Task: estimate the r2SCAN+D3(BJ)+SOC result for YZrN2 in R-3m, rhombohedral.
Answer: formation energy from the elements -2.1 eV per atom

Task: estimate the r2SCAN+SOC result for K2AgF3 in Immm, orthorhombic (remark: doubtful).
Answer: directionally averaged hole effective mass (harmonic mean) 2.328 m₀

Task: estimate the vdW-DF3-opt2 result for TiSnTaSe6 in P3m1, trigonal.
Answer: V/N 23 A^3/atom

Q: What does r2SCAN give for BaMn2Sn2 in I4/mmm, tetragonal ([100], [001] shear strain component = +2.25%)?
A: The mean NN distance is 2.960 angstrom, the d_min(Ba–first shell) is 3.675 angstrom and the maximum first-shell bond length around barium is 3.862 angstrom.